r2SCAN meta-GGA gives orthorhombic In4CuLa (Cmcm, #63) a shear modulus of 28 GPa and a Young's modulus of 73 GPa.
the study of doping limits (r2SCAN+rVV10, against HSE06's band edges) gives wurtz-kesterite ZnAg2SiS4 a n-type doping limit below the conduction-band bottom of 1.239 eV and a p-type doping limit above the valence-band top of 0.33 eV.
r2SCAN meta-GGA predicts that a (10-1)-oriented monoclinic Pt4La2B surface (P21/m, #11) has a surface energy of 1.10 J/m2.
RPBE predicts that TiWB (Cmcm) has an adsorption energy of O by RPBE of -1.857 eV.